Computed values

crystal & space group & theory & heat of formation [eV atom⁻¹] \\
\hline
CoNi₄Ir₇ & Cmmm & r2SCAN meta-GGA & 0.07 \\
Ca₃MgC & Pm3̄m & PET-MAD-S 1.6 (machine-learned potential) & 0.12 \\